DFT results

DFT (r2SCAN) gives palladium aluminum silicide (Pd$_7$Al$_2$Si$_2$) [Imm2] an orbital-resolved DOS at E$_F$ for Pd 4d (eV⁻¹ per Pd atom) of 0.13, an orbital-resolved DOS at E$_F$ for Al 3p (eV⁻¹ per Al atom) of 0.26 and an orbital-resolved DOS at E$_F$ for Si 3p (eV⁻¹ per Si atom) of 0.28.
DFT (r2SCAN) predicts that Np3Rh4P4 [Immm] has an orbital-resolved DOS at E$_F$ for Np 6d (eV⁻¹ per Np atom) of 0.33, an orbital-resolved DOS at E$_F$ for Np 5f (eV⁻¹ per Np atom) of 0.74, an orbital-resolved DOS at E$_F$ for Rh 4d (eV⁻¹ per Rh atom) of 0.42 and an orbital-resolved DOS at E$_F$ for P 3p (eV⁻¹ per P atom) of 0.19.
DFT (r2SCAN) gives Sc$_2$AgAu$_4$Al intermetallic [R-3m] an orbital-resolved DOS at E$_F$ for Sc 3d (eV⁻¹ per Sc atom) of 0.91, an orbital-resolved DOS at E$_F$ for Ag 4d (eV⁻¹ per Ag atom) of 0.056, an orbital-resolved DOS at E$_F$ for Au 5d (eV⁻¹ per Au atom) of 0.081 and an orbital-resolved DOS at E$_F$ for Al 3p (eV⁻¹ per Al atom) of 0.43.
DFT (r2SCAN) gives Heusler Pd$_2$MnGe an orbital-resolved DOS at E$_F$ for Pd 4d (eV⁻¹ per Pd atom) of 0.27, an orbital-resolved DOS at E$_F$ for Mn 3d (eV⁻¹ per Mn atom) of 0.28, an orbital-resolved DOS at E$_F$ for Ge 4s (eV⁻¹ per Ge atom) of 0.097 and an orbital-resolved DOS at E$_F$ for Ge 4p (eV⁻¹ per Ge atom) of 0.51.
DFT (r2SCAN) predicts that titanium vanadium selenide (Ti$_5$VSe$_{10}$) [P-1] has an orbital-resolved DOS at E$_F$ for Ti 3d (eV⁻¹ per Ti atom) of 0.79, an orbital-resolved DOS at E$_F$ for V 3d (eV⁻¹ per V atom) of 0.32 and an orbital-resolved DOS at E$_F$ for Se 4p (eV⁻¹ per Se atom) of 0.064.
DFT (r2SCAN) gives LiSn intermetallic [P2/m] an orbital-resolved DOS at E$_F$ for Sn 5s (eV⁻¹ per Sn atom) of 0.073 and an orbital-resolved DOS at E$_F$ for Sn 5p (eV⁻¹ per Sn atom) of 0.41.
DFT (r2SCAN) predicts that Nb$_{14}$MoGa intermetallic [P4/mmm] has an orbital-resolved DOS at E$_F$ for Nb 4d (eV⁻¹ per Nb atom) of 1.06, an orbital-resolved DOS at E$_F$ for Mo 4d (eV⁻¹ per Mo atom) of 0.75, an orbital-resolved DOS at E$_F$ for Ga 4s (eV⁻¹ per Ga atom) of 0.11 and an orbital-resolved DOS at E$_F$ for Ga 4p (eV⁻¹ per Ga atom) of 0.31.
DFT (r2SCAN) predicts that hafnium vanadium platinum nitride (Hf$_2$VPtN) [P4/mmm] has an orbital-resolved DOS at E$_F$ for Hf 5d (eV⁻¹ per Hf atom) of 0.21, an orbital-resolved DOS at E$_F$ for V 3d (eV⁻¹ per V atom) of 0.14, an orbital-resolved DOS at E$_F$ for Pt 5d (eV⁻¹ per Pt atom) of 0.086 and an orbital-resolved DOS at E$_F$ for N 2p (eV⁻¹ per N atom) of 0.018.